DFT results

- freestanding HfO2 membrane with (001) faces and 8 cation layers, derived from the centrosymmetric Pbcn polymorph, indexed on a 4.9 × 5.7 × 5.2 Å cell, bare: r2SCAN on r2SCAN+rVV10 geometries (remark: not checked against measurements) γ_surf (mean of both faces) 1.80 J m-2, E − E(bulk monoclinic P21/c) 484.5 meV per cation, polymorph energy of the bulk from which the slab was cut, measured from the monoclinic (P21/c) bulk 92.7 meV per cation, abs. face-to-face vacuum-level offset 0.00 eV
- freestanding Hf0.5Zr0.5O2 membrane with (001) faces and 8 cation layers, derived from the tetragonal P42/nmc polymorph, indexed on a 3.6 × 3.6 × 5.2 Å cell, Hf and Zr in alternate planes, bare: LDA on r2SCAN+rVV10 geometries (remark: not checked against measurements) γ_surf (mean of both faces) 1.71 J m-2, E − E(bulk monoclinic P21/c) 426.4 meV per cation, polymorph energy of the bulk from which the slab was cut, measured from the monoclinic (P21/c) bulk 84.5 meV per cation, abs. face-to-face vacuum-level offset 0.00 eV
- CuAl(100) surface (C2/m), outer planes as cut: Cu/Cu/Al/Al at depths of 0.0/0.2/1.0/1.3 Å, axes: 12.1 × 4.1 × 6.9 Å: RPBE//rev-vdW-DF2 (remark: not checked against measurements) γ_surf (at mid-range chemical potentials) 1.64 J m-2
- nickel monosilicide (NiSi) (Pnma), (201) facet, outer planes as cut: Ni/Si/Ni/Si at depths of 0.0/0.1/0.3/0.6 Å, axes: 5.2 × 3.4 × 5.6 Å: RPBE//rev-vdW-DF2 (remark: not checked against measurements) γ_surf 1.79 J m-2
- (11-20)-cut slab of B4 (wurtzite, P63mc) GaN with 10 cationic layers and vacuum on both sides, at +2% biaxial strain, bare: r2SCAN on r2SCAN+rVV10 geometries (remark: not checked against measurements) γ_surf (mean of both faces, relative to the equally strained crystal) 1.84 J m-2, energy relative to the bulk wurtzite (P63mc) phase without strain 361.8 meV per cation, energy of the equally strained crystal that it was cut from relative to the bulk wurtzite (P63mc) phase without strain 18.9 meV per cation, abs. face-to-face vacuum-level offset 0.00 eV
- freestanding ZrO2 membrane with (100) faces and 8 cation layers, derived from the tetragonal P42/nmc polymorph, indexed on a 3.6 × 3.6 × 5.2 Å cell, with 1 HF taken up on each face per 37 Å² cell: LDA on r2SCAN+rVV10 geometries (remark: not checked against measurements) γ_surf (mean of both faces, relative to the crystal and free HF at 0 K) 0.54 J m-2, relative energy (references: bulk monoclinic P21/c and free HF, 0 K) 211.9 meV per cation, polymorph energy of the bulk from which the slab was cut, measured from the monoclinic (P21/c) bulk 54.7 meV per cation
- platinum silicide (PtSi) (Pnma), (001) facet, outer planes as cut: Pt/Si/Si/Pt at depths of 0.0/0.7/1.7/2.3 Å, axes: 5.7 × 3.6 × 6.0 Å: optB88-vdW//rev-vdW-DF2 (remark: not checked against measurements) γ_surf 1.92 J m-2
- ruthenium aluminide (RuAl) (Pm-3m), (201) facet, unreconstructed, vicinal to Al-ended (100), second lowest-energy edge termination in PBEsol at midway chemical potentials, whose least coordinated atom is Al with 8 neighbours, with 0.5 fewer Al atoms per period than the crystal and its terraces would have: r2SCAN+rVV10 on rescaled PBEsol geometries (remark: not checked against measurements) γ_surf (chemical potentials midway between the pure elements' limits) 2.36 J m-2
- freestanding Al2O3 thin film with (100) surfaces and 6 cation layers derived from the bulk θ structure (C2/m), indexed on a 11.8 × 2.9 × 5.6 Å cell, 2×1 cell, with 2 × (O replaced by 2 F) on each face per 33 Å² cell: LDA on r2SCAN+rVV10 geometries (remark: not checked against measurements) γ_surf (mean of both faces, relative to the crystal and free HF and H2O at 0 K) -0.05 J m-2, energy relative to the bulk α (corundum, R-3c) phase and free HF and H2O at 0 K 118.6 meV per cation, energy of the crystal that it was cut from relative to the bulk α (corundum, R-3c) phase 127.8 meV per cation, ΔE per O → 2 F exchange vs. the bare slab (HF in, H2O out, negative if favorable) -0.984 eV, abs. face-to-face vacuum-level offset 0.00 eV
- zirconium trialuminide (ZrAl3) (I4/mmm), (001) facet, outer planes as cut: Al2/Zr/Al/Al2 at depths of 0.0/2.1/2.2/4.3 Å, axes: 4.0 × 4.0 × 17.3 Å: optB88-vdW//rev-vdW-DF2 (remark: not checked against measurements) γ_surf (at mid-range chemical potentials) 1.50 J m-2
- Nb (Im-3m), (110) surface, unreconstructed: r2SCAN+rVV10 on rescaled PBEsol geometries (remark: not checked against measurements) γ_surf 2.45 J m-2 [observed: Nb (Im-3m): mean surface energy 2.1 J/m² (high temperature, printed temperature unit doubtful)]
- dinickel silicide (Ni2Si) (Pnma), (102) facet, outer planes as cut: Ni/Ni/Si/Si at depths of 0.0/0.5/0.7/0.8 Å, axes: 5.0 × 3.7 × 7.0 Å: rev-vdW-DF2 (remark: not checked against measurements) γ_surf (at mid-range chemical potentials) 2.07 J m-2, γ_surf (Si-poor limit) 2.22 J m-2, γ_surf (Si-rich limit) 1.92 J m-2
- Al3Ti (I4/mmm), (001) surface, outer planes as cut: Al2/AlTi/Al2/AlTi at depths of 0.0/2.2/4.3/6.5 Å, axes: 3.8 × 3.8 × 8.6 Å: RPBE//rev-vdW-DF2 (remark: not checked against measurements) γ_surf (at mid-range chemical potentials) 1.34 J m-2
- molybdenum disilicide (MoSi2) (I4/mmm), (102) facet, outer planes as cut: Si/Si/Mo/Si at depths of 0.0/0.4/0.8/1.2 Å, axes: 3.2 × 3.2 × 7.9 Å: RPBE//rev-vdW-DF2 (remark: not checked against measurements) γ_surf (at mid-range chemical potentials) 2.29 J m-2
- a free-standing (100) film of 8 cation layers cut from rock salt (Fm-3m) MgO, 2×2 cell, with 5 H2O taken up on each face per 35 Å² cell: r2SCAN on r2SCAN+rVV10 geometries (remark: the same calculation in r2SCAN+rVV10 missed its lab check) γ_surf (mean of both faces, relative to the crystal and free H2O at 0 K) -0.92 J m-2, [E(slab + n H2O) − E(bare slab) − n E(H2O)]/n -0.883 eV
- Rh2Si(110) surface (Pnma), outer planes as cut: Rh/Si/Si/Rh at depths of 0.0/0.2/0.4/0.6 Å, axes: 5.5 × 3.9 × 7.4 Å: rev-vdW-DF2 (remark: not checked against measurements) γ_surf (at mid-range chemical potentials) 2.35 J m-2, γ_surf (Si-poor limit) 2.42 J m-2, γ_surf (Si-rich limit) 2.27 J m-2